Calculated properties

[PBEsol] trigonal Sn5SiGe6 (P3m1), biaxially strained by -1% in the (0001) plane: density of states within about 0.4 eV of the Fermi level = 0.095 states/eV per atom, energy relative to the unstrained cell = 2.358 meV/atom, mean in-plane stress, positive in tension = -1.306 GPa